Calculated properties

HSE06 hybrid DFT gives substitutional scandium on the gallium site adjacent to a nitrogen interstitial in GaN (charge +2, spin 1/2, about Cs symmetry, nucleus: Ga with 3 N at 1.87 Å, 2.56 Å from the atom with the most spin) (remark: the isotropic part lacks core polarization) a gallium-69 hyperfine parameter along the principal axis of weakest coupling of 4.59 MHz, a middle principal value of A(⁶⁹Ga) by magnitude of 4.72 MHz and a largest-magnitude principal value of the ⁶⁹Ga hyperfine tensor of 5.62 MHz.